Computed values

formula  symmetry  case  method  result
HgAg2GeSe2S2  #5  -  DFT-HSE06  Nv*K* for holes (HSE06) 0.9; smallest principal hole effective mass (HSE06) 0.81 m_0; largest eigenvalue of the HSE06 hole effective mass tensor 1.19 m_0; min[E_VB1(k) − E_VB2(k)] for the top two valence bands near the VBM (HSE06) 0.07 eV; assured HSE06 complexity factor for holes 0.8; assured hole DOS mass mdh calculated with the HSE06 hybrid functional 0.82 m_0
ZnC4H2O4·2H2O  #9  -  r2SCAN+rVV10  magnetic moment per atom 0.00 μB per atom
Nb4ZrBa6O18  #166  -  DFT-HSE06  theoretical band gap 4.47 eV
scheelite strontium tungstate  -  -  r2SCAN+rVV10  atomic volume 14.4 A^3/atom
Ti9Mg3O20  #8  -  DFT-PBEsol  area-averaged γ of the equilibrium crystal shape (ECS) 0.87 J m⁻²; area fraction of the dominant facet family in the Wulff shape 46 %; flatness of the Wulff construction 1.03; elongation of the Wulff shape 1.1; Wadell sphericity of the Wulff polyhedron 0.87; energy of formation of a 5 nm nanocrystal -2.985 eV atom⁻¹
CoFe2Lu  #166  (0001) surface  DFT-r2SCAN  WF 3.03 eV
KAg2In3  Cmcm  (311) surface  DFT-r2SCAN  surface energy 0.57 J m⁻²
HfSrNaSbO6  #216  -  DFT-r2SCAN  crystallographic density Dx 6.49 g/cm³; energy above the convex hull of competing phases 9 meV atom⁻¹; atomisation energy per atom 5.59 eV atom⁻¹
InCuGeS4  #82  -  DFT-HSE06  theoretical minimum direct energy gap 2.44 eV; theoretical SOC-corrected band gap 2.43 eV
BiY6Se3  #11  -  DFT-HSE06  theoretical band gap 0.00 eV
Ca4Al2Si2O11  C2  -  DFT-r2SCAN  atomic volume 10.8 A^3/atom
Ca2CoOsSi2  P-4m2  (001) surface  RPBE  Ead of H using RPBE -0.138 eV; E_ads of CO (RPBE) -1.25 eV; RPBE adsorption energy difference ΔE_H − ΔE_CO 1.11 eV